DFT results

| formula | space group | system | functional | result | experiment |
|---|---|---|---|---|---|
| Ge15Si | F-43m | - | DFT (r2SCAN) | shear modulus G 56 GPa; Young's modulus E 134 GPa | - |
| CsGaHf2O6 | Cmcm | - | r2SCANh | magnetic moment per atom 0.0 μ_B/atom | - |
| Ta2NbN4 | I4/mmm | - | r2SCAN+rVV10 | magnetic moment per atom 0.0 μ_B/atom | - |
| Ga2GeAs2 | R3m | - | r2SCAN+rVV10 | ρ 5.33 g cm⁻³; cohesive energy per atom 3.58 eV atom⁻¹ | - |
| CuAuGaAlTe4 | I-4 | - | hybrid DFT (HSE06) | computed band-gap energy 1.2 eV | - |
| kotulskite (PdTe) | P63/mmc | - | isotropic Eliashberg theory in PBEsol | superconducting Tc within the isotropic approximation to Eliashberg theory 3.0 K | superconducting temperature 3.85 K (NiAs type, depends on preparation and exact stoichiometry) |
| Cs2Au3 | Immm | (011) face | DFT (r2SCAN) | γ_surf 0.2 J/m2 | - |
| TiNb4Al | P4/mmm | (110) surface | DFT (LDA) | γ_surf 2.3 J/m2 | - |